Computed values

RPA@r2SCAN run on VWB4 (Pmmm) finished: energy of mixing ΔE_mix (reference states: VB2 and WB2, both in space group P6/mmm) = -6.917 meV per atom